Q: What does B2GP-PLYP-D3(BJ)//ωB97X-D3(BJ) give for gaseous AuCl3 (name: gold trichloride) (remark: this method's mean absolute error is over its lab check's limit)?
A: The adiabatic electron affinity is 4.45 eV.

Task: estimate the ωB97M-V//ωB97X-D3(BJ) result for the gas-phase reaction MoCl5 + Si(NH2)(OSiH3)3 → Mo(NH2)Cl4 + SiCl(OSiH3)3 (second reactant: a molecular model of an amino group on oxide; surface modeled: silicon oxynitride) (remark: not checked against measurements).
Answer: Gibbs energy of reaction at 300 °C and 1 bar -49.6 kJ/mol and Gibbs energy of reaction at 400 °C and 1 bar -47.9 kJ/mol

Q: What does rev-vdW-DF2 give for an adlayer of Cp on Si/Ti-terminated C54-TiSi2(131) (axes a < b < c) (A = 1.84 nm²) (remark: not checked against measurements; a forced packing, past saturation)?
A: The mean formation energy per adsorbate (5.4 per nm², against CH4(g) and H2(g)) is 5.70 eV.

Task: estimate the transition-state theory on RPBE with PBEsol's prefactor result for a single Ru adatom at a B step (with a triangular microfacet) of Pd(111) (remark: the same calculation in r2SCAN+rVV10 missed its lab check on barriers; the adatom is metastable, as it's lower once it enters or rearranges the surface; the slab's magnetism may be an artefact; only a scale, as the barrier is under 3 kT).
Answer: rate per path of hopping on the terrace (250 °C) 2.8e+11 s⁻¹ and rate per path of hopping on the terrace (400 °C) 4.5e+11 s⁻¹

Q: What does rev-vdW-DF2 give for the reaction Ir(EtCp)(chd)* → Ir(cyclo[CH2CHCHCHCHCH])(EtCp)* + H* on Ir(111) precovered with 5.0 O per nm² (1.61 nm² cell, chd: 1,3-cyclohexadiene)?
A: The C-H distance in the transition state (breaking bond) is 1.56 Å, the magnitude of the transition state's imaginary frequency (rigid slab) is 419 cm-1, the net Bader charge on the adsorbate in the transition state is 0.63 e and the zero-point correction to the forward barrier is -0.13 eV.

Task: estimate the LC-ωPBE-D3(BJ)/SMD//B3LYP-D4 result for the breaking of the Si–O bond of Si(CH3)2–O by HF in aqueous solution, in the Si(CH3)2O(SiH2O) ring representing a low-k organosilicate (plus 3 explicit H2O, etchant conc. 1 M, proceeding associatively) (remark: this method missed its lab check; a structure keeps a stray imaginary mode).
Answer: Gibbs energy of the first transition state relative to the separated reactants (Si-F forms and H transfer, 25 °C) 38.9 kJ/mol, Gibbs energy of the intermediate relative to the separated reactants (adduct, 25 °C) 29.1 kJ/mol and Gibbs energy of the second transition state relative to the separated reactants (Si-O breaks, 25 °C) 37.8 kJ/mol

Task: estimate the r2SCAN+rVV10 result for Sc,H-codoped t-Hf0.5Zr0.5O2 (P42/nmc) with 3.12% Sc on the cation sublattice and 1.56% H on the anion sublattice (no applied stress, one SQS realization with cell contents Zr16Hf15ScO63H).
Answer: mean Bader charge of Sc 2.11 e, mean Bader charge of Hf 2.74 e, mean Bader charge of Zr 2.70 e, mean Bader charge of O -1.36 e and mean Bader charge of H -0.64 e

Q: What does HSE06 ΔSCF on r2SCAN geometries give for an Y–Ta defect pair (Y_Zr–Ta_Hf) in HfZrO4 (hafnium zirconium oxide) (Pc) (polar orthorhombic phase, Hf and Zr in alternate (001) planes, charge 0, atom: Ta with 7 O at 1.93 to 2.26 Å, part of the defect) (remark: such values missed their lab check, which had only other elements; the frozen core may make Ta's shifts 10 to 20% too large)?
A: The core-level Ta 4f binding-energy shift (relative to Ta on Hf's site at charge +1) is -0.24 eV.